Within r2SCAN, ordered W0.1875Mo0.8125 (Amm2, #38) is found to have an unscreened plasma energy of the conduction electrons of 7.95 eV, a lowest unscreened intraband plasma energy over electric-field directions of 7.88 eV, an energy of the lowest plasmon mode of 11.02 eV, a solar absorptance αs (opaque) of 35 %, a visible transmittance T_vis at a film thickness of 10 nm of 14 % and a width of the hyperbolic region of 0.00 eV.